Computed values

Compound; System; Theory; Remark; Result
bare amorphous InGaZnO4; "C atom (in C8H24N4Ta; bonded to 3 H and N; one of 8 alike) of the adsorbed product of the step Ta(NMe2)5 → Ta(NMe2)4* + NMe2*, coverage 0.86 per nm²"; r²SCAN ΔSCF on r²SCAN+rVV10 geometries; "its lab check passed, but had no case like this; one small patch, and a learned potential made the glass; the product may have lower forms"; core-level C 1s binding energy (from the vacuum level of the adsorbate-free surface, calibrated to one measured line) 291.13 eV
a-SiO2 slab with 4.1 surface OH per nm²; "reaction Mo(CO)6 → Mo(CO)5* + CO at a full inhibitor layer of bis(dimethylamino)dimethylsilane (bound by SiMe2(NMe2)2 + H* → SiC4H12N* + C2H7N; 2.1 per nm²), 1.45 nm² cell, gas at 10 Pa"; transition-state theory on ωB97M-V//r²SCAN+rVV10; "not checked against measurements; one patch of a glass that a learned potential made; the slab has a lower form; with estimated vibrations"; "log10 of the net rate per site in s⁻¹, ignoring competing reactions (150 °C) -10.6; log10 of the net rate per site in s⁻¹, ignoring competing reactions (250 °C) -8.6; log10 of the net rate per site in s⁻¹, ignoring competing reactions (350 °C) -7.2"